Simulation summary

Measurements on As2GaK2Na (Ibam) find a density of 3.25 g/cm³ (X-ray density). With r2SCAN+rVV10, we obtain for As2GaK2Na in #72 a shear modulus of 15.9 GPa, a Young's modulus of 39.5 GPa, a Poisson ratio of 0.25, a density of 3.32 g/cm³, a hydrostatic bulk modulus of 25.6 GPa and a universal anisotropy index of 0.51.

Calculations on Cu2Se3Zr in #11 with r2SCAN+rVV10 shifted to the HSE06 gap yield a refractive index at 589 nm (along b) of 2.81, a refractive index at 589 nm (at 35° from c) of 3.09 and a refractive index at 589 nm (at 46° from a) of 3.75.

Calculations on INa3O6Rb2 in #12 with DFT-r2SCAN yield a computed least direct gap of 3.01 eV and a computed band gap with spin-orbit coupling of 2.87 eV.

With DFT-HSE06, we obtain for Ac2UNpO8 in P-1 a computed least direct gap of 2.72 eV.

Calculations on Cu3Fe2O18Se6 in #14 with r2SCAN+U yield a mean Bader basin volume (Cu) of 10.6 Å³, a mean Bader basin volume (Fe) of 7.7 Å³, a mean Bader basin volume (Se) of 15.1 Å³ and a mean Bader basin volume (O) of 14.1 Å³.

With DFT-r2SCAN, we obtain for double perovskite HoO6SbSr2 a bulk modulus of 149 GPa.

With r2SCAN with spin–orbit coupling, we obtain for CH2N5Rb in Pnma a valence spin splitting of 0.00 meV, a valence spin splitting coefficient α of 0.00 eV Å, a conduction spin splitting of 0.00 meV and a conduction spin splitting coefficient α of 0.00 eV Å.

Calculations on Au2Ca8Rh in #12 with DFT-r2SCAN yield a states at Fermi level with spin-orbit coupling of 0.83 per eV per atom.

With DFT-r2SCAN, we obtain for ordered Hf0.5Ti0.5Nb in #216 a formation energy of 0.07 eV per atom.

With r2SCAN+rVV10, we obtain for Ba6S5Te in #12 an electron density of states mass of 1.1 m_e, an effective density of conduction states at 300 K of 2.7e+19 per cm³, a distance to the next conduction band of 0.47 eV, a hole mass of 1.1 m_e, a hole density of states mass of 1.7 m_e and an effective density of valence states at 300 K of 5.7e+19 per cm³.

Calculations on LaMoO6Sr2 in #12 with r2SCAN+U yield a field gradient Vzz (Sr) of -3.68 ×10²¹ V/m², a field gradient's asymmetry (Sr) of 0.50, a quadrupole coupling size (Sr) of 27.1 MHz, a highest NQR line (Sr) of 4.43 MHz, a field gradient Vzz (La) of -11.9 ×10²¹ V/m² and a field gradient's asymmetry (La) of 0.69.

With DFT-r2SCAN, we obtain for AlCuYb in #189 (remark: metallic, and in good metals electrons carry most of the heat) a bulk over shear modulus of 1.86, a longitudinal sound speed of 4.03 km/s, a transverse sound speed of 2.25 km/s, a mean sound speed of 2.51 km/s, a Debye temperature of 281 K and a minimum lattice thermal conductivity of 0.67 W/(m K).

With DFT-r2SCAN, we obtain for BPt2Rh4Zr2 in #139 a colour CIELAB (L*) of 77, a colour CIELAB (a*) of 2, a colour CIELAB (b*) of -5 and a colour CIELAB (C*) of 6.

Calculations on Cs2Pu3RuO12 in C2/m with DFT-r2SCAN yield a formation energy of -2.34 eV per atom.

Calculations on Cs2Cu2PaS4 in #12 with r2SCAN+rVV10 yield an electron effective mass of 2.90 electron masses.

With r2SCAN+U, we obtain for Rb3Mn4F12 in Im-3m a magnetic moment of 1.00 μB per atom.

Calculations on Dion–Jacobson BiCsNb2O7 with DFT-r2SCAN yield a bulk over shear modulus of 1.59, a longitudinal sound speed of 4.32 km/s, a transverse sound speed of 2.53 km/s, a mean sound speed of 2.80 km/s, a Debye temperature of 334 K and a minimum lattice thermal conductivity of 0.84 W/(m K).

With DFT-r2SCAN, we obtain for As2BPd6 in #14 a formation energy of -0.26 eV per atom.

With DFT-r2SCAN, we obtain for CuGe3La2Zn4 in #115 an electrons per atom (filled shells, Zn 3d) of 9.9, a band centre from the Fermi level (filled shells, Zn 3d) of -7.85 eV, an electrons per atom (filled shells, Ge 4s) of 1.5, a band centre from the Fermi level (filled shells, Ge 4s) of -9.10 eV, an electrons per atom (filled shells, Ge 4p) of 3.6 and a band centre from the Fermi level (filled shells, Ge 4p) of -3.18 eV.

With DFT-r2SCAN, we obtain for CsCO in I4/mmm (remark: elastically unstable) a density of 4.14 g/cm³.

Calculations on BiCa2Ge2 in #65 with r2SCAN+rVV10 yield a formation energy of -0.66 eV per atom.

Calculations on Ca4H10Pu in #166 with DFT-r2SCAN yield a states at the Fermi level of 0.039 per eV per atom.

Calculations on GaMg5Zn in #123 with DFT-r2SCAN yield an electrons per atom (filled shells, Zn 3d) of 10, a band centre from the Fermi level (filled shells, Zn 3d) of -7.63 eV, an electrons per atom (filled shells, Ga 4s) of 1.8, a band centre from the Fermi level (filled shells, Ga 4s) of -6.01 eV, an electrons per atom (filled shells, Ga 4p) of 3.6 and a band centre from the Fermi level (filled shells, Ga 4p) of -2.48 eV.

With DFT-r2SCAN, we obtain for Co5Ga2Sm2 in #166 an elastic constant (C11) of 183 GPa, an elastic constant (C12) of 86.2 GPa, an elastic constant (C13) of 74.6 GPa, an elastic constant (C33) of 206 GPa, an elastic constant (C44) of 50.2 GPa and an elastic constant (C14) of 12.1 GPa.

Calculations on CuHgUI6 in C2 with r2SCAN+rVV10 yield a states at the Fermi level of 0.17 per eV per atom.

Calculations on CaNiSi2O6 in C2/c with r2SCAN+U yield a Neel temperature of 13 K, a mean field temperature of 21 K, a Curie Weiss temperature of 6.3 K, a magnon bandwidth of 8.7 meV, a fastest magnon speed of 1.3 km/s and a slowest magnon speed of 1.1 km/s.

Calculations on Ba2PdSn in R3m with r2SCAN+rVV10 yield a resistivity times mean free path along worst axis of 73.1 ×10⁻¹⁶ Ω m² and a spin polarisation of current of 27 %.

With r2SCAN+rVV10, we obtain for Ba2CaTe2 in #127 a states at the Fermi level per eV per atom of its element (Ba 5d) of 0.22, a states at the Fermi level per eV per atom of its element (Ca 3d) of 0.081, a states at the Fermi level per eV per atom of its element (Te 5s) of 0.002 and a states at the Fermi level per eV per atom of its element (Te 5p) of 0.013.

When KTaO3 (Pm-3m) is measured, the bulk modulus is 235 GPa (cubic perovskite, adiabatic). Calculations on cubic KTO with DFT-r2SCAN yield a bulk modulus of 209 GPa.

Calculations on La3YO6 in R-3 with DFT-r2SCAN yield a field gradient Vzz (La) of -13.8 ×10²¹ V/m², a field gradient's asymmetry (La) of 0.26, a quadrupole coupling size (La) of 68.8 MHz and a highest NQR line (La) of 14.6 MHz.

With DFT-r2SCAN, we obtain for Al3Ca3Cu2 in #62 an electrons per atom (filled shells, Cu 3d) of 9.8, a band centre from the Fermi level (filled shells, Cu 3d) of -3.36 eV, an electrons per atom (filled shells, Al 3p) of 2.8 and a band centre from the Fermi level (filled shells, Al 3p) of -1.94 eV.

With r2SCAN+rVV10, we obtain for PbS2 (lead(IV) sulfide) in #205 a mean Bader charge (Pb) of 1.07 e and a mean Bader charge (S) of -0.53 e.